Computed values

Q: What does PBE0-D3(BJ) give for the gas-phase reaction SnEtCl3 → SnCl3 + Et?
A: The Sn-C distance to the leaving ligand in the reactant is 2.131 Å, the total Wiberg-Mayer bond order to the leaving ligand is 0.84, the relaxed force constant of the bond that breaks is 208 N/m, the Bader charge on the leaving ligand in the reactant is -0.20 e and the electronic dissociation energy to unrelaxed fragments is 298 kJ/mol.